In-Ga-Zn oxide (amorphous, 2:2:1 metal atomic ratio), O atom (bonded to 1 In, 2 Ga and 1 Zn; 3.31 Å from the defect) at interstitial H (charge -1; as a hydroxyl; nearest metals Ga at 2.3 Å, In at 2.4 Å, In at 2.4 Å, Zn at 2.5 Å and Ga at 2.5 Å)
functional: HSE06 on r²SCAN geometries
remark: such values missed their lab check; a learned potential made the glass; it may ionize in a larger cell; metals trap two of the electrons, and in HSE06 such forms are almost never as stable as charge +1
¹⁷O quadrupolar coupling constant C_Q: -2.37 MHz

a-InGaZnO4 (cooling rate 270 K/ps), O atom (bonded to 1 In and 2 Zn; to 1 In, 1 Ga and 2 Zn without the defect; 2.59 Å from the defect) at an O vacancy holding one H (charge +1; as H on metal; the missing O was bonded to 2 In, 1 Ga and 1 Zn; nearest metals Ga at 1.8 Å, Zn at 2.2 Å, In at 2.6 Å, In at 2.8 Å and Ga at 3.3 Å)
functional: LAK on r²SCAN geometries
remark: such values missed their lab check; a learned potential made the glass
¹⁷O quadrupolar coupling constant C_Q: 4.03 MHz